Calculated properties

crystal; case; theory; remark; net Ir growth per cycle (400 °C) [atoms/nm²]
two-step Ir-on-Ir(111) thermal ALD (pulse order [CpIr(CO)2] → O2); doses: 10 Pa for 2 s then 100 Pa for 10 s, with 5 s purges; a mean-field microkinetic model on rev-vdW-DF2 (worse than guessing on published processes); "this model missed its lab check; the precursor already loosens a ligand as it lands; the model has no sink for the precursor's carbon, so any that stays limits growth; etching; that may be false, as this functional puts deposition too far uphill; the outcome rests on a by-product's vapour pressure, which is very unsure; etching may be this functional's error"; -2.7